According to LDA, Cs2RuBrCl5 (space group I4mm, no. 107) (remark: doubtful: it includes the strain energy of another functional's geometry) has a mixing energy relative to Cs2RuBr6 and Cs2RuCl6 in the Fm-3m structure of 4.463 meV per atom.